DFT results

optB88-vdW//r2SCAN+rVV10 predicts that a full inhibitor layer of butylphosphonic acid (bound by BuPO3H2 → PC4H10O3* + ½ H2) on bare Mo(110) slab (1.54 nm² cell, 5.9 molecules per nm²) (remark: r2SCAN+rVV10 missed its lab check on layers' densities and losses; its electronic state is in doubt) has a mean energy of reaction per molecule of -2.77 eV and an adsorption reaction energy of the weakest-bound molecule in the layer (negative = exothermic) of -1.37 eV.

rev-vdW-DF2//r2SCAN+rVV10 gives a full inhibitor layer of phenylphosphonic acid (bound by PhPO3H2 + OH* → PC6H5O3* + H* + H2O) on amorphous HfO2 surface bearing 6.7 OH groups per nm² (1.19 nm² cell, 3.3 molecules per nm²) (remark: r2SCAN+rVV10 missed its lab check on layers' densities and losses; one patch of a glass that a learned potential made; the first product reacted further) a mean energy of reaction per molecule of -1.49 eV and an adsorption reaction energy of the weakest-bound molecule in the layer (negative = exothermic) of -0.85 eV.

r2SCAN+rVV10 predicts that a full inhibitor layer of pyridine (bound by pyridine → pyridine*) on bare Ru(0001) slab (1.57 nm² cell, 2.5 molecules per nm²) (remark: this method missed its lab check on layers' densities and losses) has a mean energy of reaction per molecule of -2.47 eV and an adsorption reaction energy of the weakest-bound molecule in the layer (negative = exothermic) of -2.11 eV.

r2SCAN+rVV10 gives a full inhibitor layer of (dimethylamino)dimethyl(octyl)silane (bound by SiMe2(nOct)(NMe2) → SiC12H28N* + ½ H2) on bare Cu(111) (1.48 nm² cell, 1.3 molecules per nm²) (remark: this method missed its lab check on layers' densities and losses) a mean energy of reaction per molecule of -1.00 eV and an adsorption reaction energy of the weakest-bound molecule in the layer (negative = exothermic) of -0.95 eV.

r2SCAN+rVV10 gives a full inhibitor layer of trimethylamine (bound by NMe3 → C3H8N* + ½ H2) on bare W(110) slab (1.48 nm² cell, 3.4 molecules per nm²) (remark: this method missed its lab check on layers' densities and losses; its electronic state is in doubt) a mean energy of reaction per molecule of -1.11 eV and an adsorption reaction energy of the weakest-bound molecule in the layer (negative = exothermic) of -0.70 eV.

rev-vdW-DF2//r2SCAN+rVV10 predicts that a full inhibitor layer of CF3C2H4SH (bound by CF3C2H4SH + OH* → C3H4SF3* + H2O) on amorphous Al2O3 surface bearing 7.2 OH groups per nm² (1.11 nm² cell, 2.7 molecules per nm²) (remark: r2SCAN+rVV10 missed its lab check on layers' densities and losses; one patch of a glass that a learned potential made; the full layer is unfavourable at 200 °C and 100 Pa; the slab has a lower form) has a mean energy of reaction per molecule of 0.03 eV and an adsorption reaction energy of the weakest-bound molecule in the layer (negative = exothermic) of 0.21 eV.

r2SCAN+rVV10 gives a full inhibitor layer of butyltrihydroxysilane (bound by Si(nBu)(OH)3 + H* → SiC4H11O2* + H2O) on amorphous SiO2 surface bearing 4.1 OH groups per nm² (1.45 nm² cell, 2.8 molecules per nm²) (remark: this method missed its lab check on layers' densities and losses; one patch of a glass that a learned potential made; the slab has a lower form) a mean energy of reaction per molecule of -0.83 eV and an adsorption reaction energy of the weakest-bound molecule in the layer (negative = exothermic) of -0.93 eV.

rev-vdW-DF2//r2SCAN+rVV10 gives a full inhibitor layer of aniline (bound by aniline → C6H6N* + H*, opening a bond of the surface) on amorphous Si3N4 surface with 4.3 F atoms and 4.3 NH groups per nm² (1.16 nm² cell, 3.4 molecules per nm²) (remark: r2SCAN+rVV10 missed its lab check on layers' densities and losses; one patch of a glass that a learned potential made; the slab has a lower form; this layer may not form) a mean energy of reaction per molecule of -1.07 eV and an adsorption reaction energy of the weakest-bound molecule in the layer (negative = exothermic) of -0.82 eV.

optB88-vdW//r2SCAN+rVV10 predicts that a full inhibitor layer of chlorotrimethylsilane (bound by SiMe3Cl → SiC3H9* + Cl*) on clean (100) surface of TiN (1.78 nm² cell, 2.2 molecules per nm²) (remark: r2SCAN+rVV10 missed its lab check on layers' densities and losses; its electronic state is in doubt) has a mean energy of reaction per molecule of -0.76 eV and an adsorption reaction energy of the weakest-bound molecule in the layer (negative = exothermic) of -0.59 eV.